Computed values

| Crystal | Case | Functional | Remark | Transition level above valence band of amorphous HfO2 (+3/+1) [eV] |
|---|---|---|---|---|
| H-decorated O vacancy near the interface of amorphous HfO2 on amorphous SiO2 | at a depth of 0.8 Å in amorphous SiO2 from interface 1 | TASK | one site in one model; the passivant doesn't stay bonded at the defect; the same calculation in HSE06 missed its lab check | 1.07 |